Calculated properties

HSE run on tetragonal TiSrO3, titanium-site manganese, charge -1, spin 2, about C1 symmetry, nucleus: Ti with 6 O at 1.83 to 2.04 Å, 3.91 Å from the atom with the most spin (remark: hardly checked against measurements for such a metal; some of the distortion may be the host's own) finished: isotropic hyperfine parameter a for ⁴⁷Ti = -0.90 MHz, A_dip(⁴⁷Ti) (A∥ = A_iso + 2A_dip) = -0.23 MHz
RPBE//r²SCAN+rVV10 run on clean GaN(0001) surface with gallium adatoms in a (2×2) arrangement, reaction AsH3(g) → AsH2* + H* (dissociative adsorption; AsH2 goes to the Ga rest atom and H to the Ga adatom) at an adatom and the nearest rest atom (bare Ga and bare Ga), lateral cell area of 1.05 nm² (remark: not checked against measurements) finished: adsorption energy prior to reaction, negative for binding = -0.24 eV, overall reaction energy, from the separated reactants to the product = -0.94 eV
DD-PBE0 on HSE06 geometries run on beta-Ga2O3 (#12), magnesium–silicon complex (Mg_Ga–Si_Ga), charge +1, spin 1/2, on the Ga site with 4 O at a mean 1.84 Å and the Ga site with 6 O at a mean 2.00 Å, about C1 symmetry, nucleus: Ga with 4 O at 1.83 to 1.87 Å, 4.36 Å from the atom with the most spin (remark: the isotropic part lacks core polarization) finished: ⁶⁹Ga isotropic hyperfine coupling = -5.02 MHz, ⁶⁹Ga anisotropic hyperfine parameter b (A∥ = a + 2b) = 1.33 MHz
RPBE on r²SCAN+rVV10 geometries run on one In atom on free-standing pristine graphene, at 4% biaxial tension (remark: the same calculation in r2SCAN+rVV10 missed its lab check) finished: binding energy at the most stable site, relative to the free atom (positive = bound) = 0.73 eV, saddle-point energy for passing through, measured from the free-atom limit = 9.93 eV